monoclinic indium tantalate(001) slab, 10.3 Å thick layer by TPSS -> electron affinity 3.76 eV
Al₄InPAs₄(010) slab [Cm], 8.1 Å thick layer by DFT (r2SCAN) -> electron affinity 4.05 eV
In₂ScYN₄(110) slab [P4mm], 9.4 Å thick layer by DFT (r2SCAN) -> electron affinity 2.91 eV
SnCa₃Se₄(110) slab [P4/mmm], 8.8 Å thick layer by DFT (LDA) -> electron affinity 3.18 eV